Computed values

Formula  Case  Theory  Remark  CBM depth below vacuum [eV]
SnCdSSe  isolated sheet, in-plane ε_xx = ε_yy = -1.6%  HSE  doubtful  3.37
MgGeI4  isolated sheet  PW91  -  3.35
BiSbTe3  isolated sheet  GGA-PBEsol  -  4.36
Sc2SeTe2  isolated sheet, in-plane uniaxial ε = +2%, ⊥ shortest lattice translation  r²SCAN  -  4.67
BN  isolated sheet  GGA-PBEsol  -  1.26
GeSb2Se2Te2  isolated sheet  DFT-LDA  doubtful  5.58
InGaSSe  isolated sheet  GGA-PBE  -  4.54
SnS2  sheet  HSE  -  5.02